Simulation summary

Crystal	Space group	Case	Theory	Surface energy [J/m2]
Li2SrSnTe4	I-42m	(001) surface	DFT-r2SCAN	0.33
(101) LaZn₃Si surface	I4mm, no. 107	-	DFT-PBEsol	1.40
Hf3Co8Cu	R3m	(01-12) surface	DFT-r2SCAN	2.52
(120) wurtz-stannite Cu₂ZnSiS₄ surface	-	-	DFT-r2SCAN	0.33
(0001) Ti₅Hg₂C₃ surface	R-3m, no. 166	-	DFT-r2SCAN	1.70
(100) β-Rb₂CO₃ surface	-	-	DFT-r2SCAN	0.29
(10-10) Ce₅Si₃ surface	P6₃/mcm, no. 193	-	r²SCAN+rVV10	1.14
(12-32) ordered Ba₀.₅Sr₃.₅Al₆O₁₂Se surface	R3m, no. 160	-	DFT-r2SCAN	1.31